DFT results

MACE-MPA-0 (machine-learned potential) gives Re substituting for W in HfWSi in Pnma (1 in 8) a substitutional energy of -0.23 eV.
r2SCAN+D3(BJ)-ATM predicts that a Pt_Ag center (site 4 of 4) in HgAg₄Ge₂S₇ in Cc (sublattice concentration 1/8) (remark: doubtful: it includes the strain energy of another functional's geometry) has a substitutional energy of 1.37 eV.
MS1 gives a Ga_In center (site 1 of 2) in InZn₃CuS₅ in P1 (sublattice concentration 1/4) (remark: doubtful: it includes the strain energy of another functional's geometry) a substitutional energy of -0.30 eV.
PET-OMAD-S (machine-learned potential) gives a P_Se center (site 5 of 7) in ScY₄Se₇ in Cm (sublattice concentration 1/21) a substitutional energy of 0.92 eV.
OFR2 predicts that a Cd_Mg center in Ag₂Au₅Mg in C2/m (sublattice concentration 1/4) (remark: doubtful: it includes the strain energy of another functional's geometry) has a substitutional energy of 1.04 eV.
HSE gives a F_O center (site 5 of 5) in NaTePO₅ in P-1 (sublattice concentration 1/20) a substitutional energy of 0.92 eV.
GGA-PBEsol predicts that Fe substituting for Ni (site 2 of 2) in Ni2AgCuIn8 in P422 (1 in 4) has a substitutional energy of 0.86 eV.
vdW-DF2 gives a Ru_Zn center in stannite ZnCu₂SiTe₄ in I-42m (sublattice concentration 1/5) (remark: doubtful: it includes the strain energy of another functional's geometry) a substitutional energy of 1.99 eV.
LDA gives a Bi_Pt center in PtSnS₃Se in C2/m (sublattice concentration 1/8) (remark: doubtful: it includes the strain energy of another functional's geometry) a substitutional energy of 1.13 eV.
r²SCAN predicts that a Ta_Ti center (site 1 of 2) in AlTi₄SiC₂ in P-6m2 (sublattice concentration 1/16) has a substitutional energy of 0.32 eV.
GGA-PBEsol gives a Mn_W center (site 1 of 3) in ditungsten trinitride in Cm (sublattice concentration 1/12) a substitutional energy of 1.46 eV.
MACE-MPA-0+D3(BJ) (machine-learned potential) predicts that a Mg_Na center in HfAg₃NaS₄ in P-43m (sublattice concentration 1/4) has a substitutional energy of 0.66 eV.